r²SCAN predicts that ordered Mg0.375Zn0.625O in Pm has a CBM effective mass of 0.28 m0.

WC gives MgSeTeZn in Pmm2 a CBM effective mass of 0.13 m0.

PBE+D3(BJ) gives GaIn3Se3Te in Cm (+1% [001] uniaxial strain) (remark: doubtful: the gap is so narrow that the bands may be inverted) a CBM effective mass of 0.06 m0.

PBE predicts that BiF2I2Na in P4mm has a CBM effective mass of 0.32 m0.

PBEsol gives K2Sn2Se5 in C2/c (at 3 GPa) a CBM effective mass of 0.43 m0.

PBEsol gives Pb3Ti2SnO9 in Pm (+1% biaxial strain in the (001) plane) (remark: doubtful) a CBM effective mass of 3.02 m0.

PBE gives O8Pb2TeW in I-4 a CBM effective mass of 1.42 m0.

PBEsol gives LaLiO7V2 in I-4m2 (remark: doubtful: the gap is so narrow that the bands may be inverted) a CBM effective mass of 0.42 m0.

PBE predicts that an isolated sheet of AuBr4Ga (lattice parameters set to AgGaBr4 values) (remark: doubtful) has a CBM effective mass of 0.77 m0.

PBE+D3(BJ) predicts that P2S3 in Pnma has a CBM effective mass of 0.35 m0.

PBE+D3 predicts that Cs2BaSnBr5Cl in Amm2 (remark: doubtful) has a CBM effective mass of 0.30 m0.

Experiment gives C (diamond, Fd-3m) at ambient pressure an electron mass of 0.386 m_e (single crystal, conductivity, time-resolved cyclotron resonance). GFN1-xTB (tight binding) gives hexagonal diamond (C) (pressure: 6 GPa) a CBM effective mass of 0.51 m0.